Computed values

| crystal | symmetry | case | functional | result |
|---|---|---|---|---|
| CN₂V₂W | I4/mmm, No. 139 | - | HSE06 hybrid DFT | theoretical VBM–CBM gap 0.0 eV |
| As₃Ca₆P | Cm, No. 8 | with the lattice vectors of Sr₆As₃P | HSE06 hybrid DFT | theoretical Eg^dir 1.339 eV |